First-principles data

At the HSE level, a defect pair of As on the Ga site and H in an interstitial position in zinc-blende GaAs [F-43m, No. 216] (total spin moment of 0 μB in the +1 charge state and 1 μB in the 0 charge state, with a metastable structure in the +1 charge state) (remark: one charge is never the lowest (negative U); such values missed their lab check) shows a relaxation energy (charge +1, from the geometry of charge 0) of 0.12 eV, a Huang Rhys factor (charge +1, from the geometry of charge 0) of 5.8, an effective phonon energy (charge +1, along the +1/0 configuration coordinate) of 20 meV, a relaxation energy (charge 0, from the geometry of charge +1) of 0.13 eV, a Huang Rhys factor (charge 0, from the geometry of charge +1) of 6.1 and an effective phonon energy (charge 0, along the +1/0 configuration coordinate) of 20 meV.

According to r²SCAN, a Zn atom (bonded to 4 O; 3.77 Å from the defect) at an O vacancy holding two H (charge 0; as two H on metals; the missing O was bonded to 2 In and 2 Zn; nearest metals Zn at 2.1 Å, Zn at 2.1 Å, In at 2.2 Å, In at 2.8 Å and Zn at 3.2 Å) in amorphous ternary oxide containing indium and zinc in a mole ratio of 1 to 5 (remark: such values missed their lab check; a learned potential made the glass) has a quadrupole coupling C_Q of ⁶⁷Zn of -11.3 MHz and a field-gradient asymmetry η of 0.24.

At the harmonic transition-state theory on rev-vdW-DF2 level, the reaction Ni(CH2CHCH2)(Cp)* → Ni(CH2CHCH2)* + (Cp)* on Ni-terminated δ-Ni2Si(100) (axes b < a < c) precovered with 22.9 Ni per nm² (slab area 1.05 × 10⁻¹⁴ cm² per cell) (remark: this method missed its lab check on clean surfaces' barriers; the program warned about an electronic state; may be too fast, as any rise to the separated fragments isn't counted) shows a log10 of the reaction probability per collision from the gas (300 °C) of 0.0.

At the PBEsol on HSE06 geometries level, a defect pair of Zr substituting for Y and an Y vacancy in cubic Y2O3 [Ia-3, No. 206] (charge -1, spin 1/2, on the Y site with 6 O at a mean 2.28 Å and the Y site with 6 O at a mean 2.28 Å, about C1 symmetry, nucleus: Y with 6 O at 2.23 to 2.32 Å, 2.3 Å from the atom with the most spin) (remark: this charge is never the stable one) shows a net spin on the atom (in its Voronoi cell) of -0.007 electrons.

According to DD-PBE0 on HSE06 geometries, Cd substituting for Si in zinc-blende SiGe [F-43m, No. 216] (an ordered alloy, charge 0, spin 1, about C3v symmetry, nucleus: Ge with 4 Si at 2.40 to 2.41 Å, 3.81 Å from the atom with the most spin, mean of 6 alike) (remark: the ground state is unsure; probably depends on the cell's size) has a net spin on the atom (in its Voronoi cell) of 0.031 electrons.

At the r2SCAN on r2SCAN+rVV10 geometries level, a Cl atom (bonded to Ta of the surface; one of 3 alike) of reacted SnCl4 (split into Cl2Sn (on Ta) and 2 × Cl (on Ta)) on TaN(100) (cubic, clean, distorted) (coverage 0.65 × 10¹⁴ cm⁻²) (remark: the thin slab distorts; the surface is metastable, as it has a lower form; other products may be lower) shows a Bader charge of Cl (ground state) of -0.66 e, a Bader charge of Cl (with the core hole, counting its charge) of -0.01 e, an adsorbate's gain of Bader electrons with the core hole (which overstates the charge transfer) of 0.52 and a range of the initial-state Cl 2p3/2 shifts over the like atoms (highest less lowest) of 0.31 eV.

At the RPBE//rev-vdW-DF2 level, HI(ads) → H(ads) + I(ads) over Rh(111) at 3.0 nm⁻² CH2CHCH2 precoverage (slab area 1.01 × 10⁻¹⁴ cm² per cell) (remark: any barrier to entering the layer is left out; the saddle is mainly another motion than the bond's breaking; the top lies below the separated reactants or products) shows an energy of the transition state relative to the gas-phase reactant of 0.23 eV.

At the HISS level, a defect pair of a Hf vacancy and H in an interstitial position in monoclinic HfO2 (total spin moment of 0 μB in the -1 charge state and 1 μB in the -2 charge state, with a metastable structure in the -2 charge state) (remark: a lower electronic state was found; one charge is never the lowest (negative U); from an extrapolated curve; such values missed their lab check) shows a relaxation energy (charge -2, from the geometry of charge -1) of 4.80 eV.

According to PBEsol on HSE06 geometries, Re on Ga's site in β-Ga2O3 [C2/m] (charge +1, spin 3/2, on the Ga site with 6 O at a mean 2.00 Å, about Cs symmetry, nucleus: Ga with 4 O at 1.83 to 1.86 Å, 3.39 Å from the atom with the most spin, mean of 2 alike) has a quadrupole coupling eQVzz/h of ⁶⁹Ga of 16.7 MHz and a net spin on the atom (in its Voronoi cell) of 0.009 electrons.

At the DFT-LDA level, Ruddlesden-Popper Ba4Zr3O10 ((001) film at 0% biaxial strain, space group Cmce) (remark: not checked against measurements; its symmetry isn't settled) shows a strain energy relative to the stress-free cell of 0.6 meV per formula unit and a mean in-plane stress (positive if tensile) of 0.0 GPa.

According to RPBE on PBEsol geometries, Sc on Nb's site at the 1/2⟨111⟩ 71° mixed dislocation in Nb [Im-3m] (Burgers vector 1/2⟨111⟩, line along ⟨111⟩, glide plane (110), one defect per 8.5 Å of line) (remark: the same calculation in r2SCAN missed its lab check in other metals) has a binding energy to the dislocation (positive if they attract) of 0.51 eV.

According to harmonic transition-state theory on rev-vdW-DF2, the decomposition of CH3OH* to CH3O* + H* on the (321) surface of molybdenum precovered with ethylbenzene at 1.2 molecules per square nanometer (1.67 nm² cell, PhEt: ethylbenzene) (remark: this method missed its lab check on clean surfaces' barriers) has a log10 of the forward rate constant in s⁻¹ (200 °C) of 12.2, a log10 of the forward rate constant in s⁻¹ (300 °C) of 12.3, a log10 of the forward rate constant in s⁻¹ (400 °C) of 12.5 and a log10 of the backward rate constant in s⁻¹ (300 °C, per site at unit coverages) of -4.5.

At the RPBE level, Sn diffusion in Cu (bulk) (remark: the same calculation in r2SCAN missed its lab check) shows a migration barrier of the pair of substitutional Sn and a vacancy on Cu sites of 0.73 eV.

According to DFT-LDA, a (001) superlattice of perovskite BaTiO3 and BaZrO3 (3 and 1 cation planes in turn, stress-free, space group Pmc21, pseudocubic axes a ≤ b) (remark: not checked against measurements; the cell is polar, so this may be a frozen ferroelectric's response) has an ionic polarization from formal charges of 19.2 μC/cm².

According to transition-state theory on PBEsol with r2SCAN+rVV10's prefactor, a single magnesium adatom at a close-packed step of W(110) (remark: the same calculation in r2SCAN+rVV10 missed its lab check on barriers) has a rate per path of descending the step by a hop (25 °C) of 710 s⁻¹, a rate per path of descending the step by a hop (100 °C) of 65000 s⁻¹, a rate per path of descending the step by a hop (250 °C) of 1.1e+07 s⁻¹ and a rate per path of descending the step by a hop (400 °C) of 1.9e+08 s⁻¹.

According to r2SCAN + harmonic transition-state theory, an O vacancy near the interface of Al2O3 on Al0.25Ga0.75N(0001) (2.7 Å into the amorphous Al2O3 from interface 1, the Ga face, (0001), of Al0.25Ga0.75N against Al2O3, total charge +2, reaction: H in the O vacancy + H on a nearby anion → the vacancy + H2) (remark: one path at one site in one model; the products have a lower arrangement; only H's modes are counted, with one too many at the saddle; no tunnelling; not checked against measurements) has a kinetic isotope effect on the reverse rate, hydrogen over deuterium (at 125 °C) of 1.2 and a kinetic isotope effect on the reverse rate, hydrogen over deuterium (at 400 °C) of 1.1.

According to HSE, a defect pair of N substituting for O and N substituting for O in tetragonal HfSiO4 [I4_1/amd, No. 141] (minimum-energy configuration at every charge state) (remark: the pair may not be bound; its two charges lie on unlike sites or axes; not checked against measurements) has a transition level above the valence band top at a hydrostatic volume change of -1.5% (0/-2) of 3.511 eV, a transition level above the valence band top at a hydrostatic volume change of +1.5% (0/-2) of 3.391 eV, a transition level above the valence band top at -2% biaxial strain in the (001) plane (0/-2) of 3.592 eV, a transition level above the valence band top at +2% biaxial strain in the (001) plane (0/-2) of 3.321 eV, a transition level above the valence band top at -1% strain under uniaxial stress along [100] in the most favourable orientation (0/-2) of 3.495 eV and a transition level above the valence band top at +1% strain under uniaxial stress along [100] in the most favourable orientation (0/-2) of 3.430 eV.

According to PBE0-D3(BJ)/SMD//B3LYP-D4, the aqueous cleavage of the Si-O bond of Si(OH)3-OSi(CH3)3 (a cluster model of a silylated oxide or low-k film) by water (+3 explicit H2O, pure H2O, associative) (remark: this method missed its lab check) has a Gibbs energy barrier at 25 °C (largest rise from the reactants or any minimum reached first) of 93.9 kJ/mol and a log10 of the Eyring rate per bond in s⁻¹ (25 °C, in pure water) of -3.7.

At the HSE level, Si on Hf's site near the interface of amorphous HfO2 on amorphous In3GaZn2O8 (2.5 Å into the amorphous HfO2 from interface 1, at a site bonded to 8 O) (remark: one site in one model) shows a net spin moment (charge state +3) of 1 μB, a length of the Si atom's shortest bond, to O (charge state +3) of 1.594 Å, an intrinsic atomic orbital (IAO) charge of the Si atom (charge state +3) of 1.68 e and a largest Hirshfeld spin of one atom, on O (charge state +3) of 0.49 μB.

At the HISS level, interstitial O near the interface of SiO2 on 4H-SiC(11-20) (3.5 Å into the amorphous SiO2 from interface 1, bonded to 1 O + 1 Si at charge +1, bonded to 2 Si at charge -2, Fermi level at the VBM of 4H-SiC, against O2 molecules) (remark: one site in one model; not converged with the cell's size; not checked against measurements) shows a formation energy (charge +1) of 2.32 eV and a formation energy (charge 0) of 1.61 eV.

According to harmonic transition-state theory on r2SCAN+rVV10//rev-vdW-DF2, the reaction Si3H8* → SiH3SiH2SiH2* + H* on Co/Si-terminated CoSi(100) precovered with 3.4 CO per nm² (1.17 nm² cell) (remark: the same calculation in rev-vdW-DF2 missed its lab check on clean surfaces' barriers; the slab's lower magnetic state isn't used) has a log10 of the reaction probability per collision from the gas (300 °C, if the layer doesn't block it) of 0.0.

At the HSE06 ΔSCF on r2SCAN geometries level, a defect pair of N substituting for Se and a Se vacancy in zinc-blende ZnSe [F-43m, No. 216] (charge -1, atom: Zn with 1 N at 1.91 Å and 2 Se at 2.46 Å, 1.9 Å from the defect) (remark: such values missed their lab check, which had only other elements) shows a core-level Zn 2p binding-energy shift (relative to the perfect crystal) of -0.18 eV.

At the r2SCAN+rVV10 level, the etch reaction AgCl(s) + HBr(g) → AgBr(g) + HCl(g) of bulk AgCl [Fm-3m] shows an overall reaction energy per atom removed of 2.20 eV.

At the DD-RSH-CAM level, Ba substituting for Al in monoclinic Al7GaN8 [Cm, No. 8] (ordered-alloy cell, site 2a, N coordination number 4, mean interatomic distance to these N atoms 1.90 Å) (remark: a lower state may be missing; this method missed its lab check on levels) shows a zero phonon line (electron capture at charge 0) of 3.76 eV, a relaxation energy (electron capture at charge 0) of 0.82 eV, a mean phonon energy (electron capture at charge 0) of 68 meV, a lower bound on the Huang Rhys factor (electron capture at charge 0) of 12.1, a classical barrier to nonradiative capture (electron capture at charge 0) of 2.63 eV and an emission peak if radiative (electron capture at charge 0) of 2.94 eV.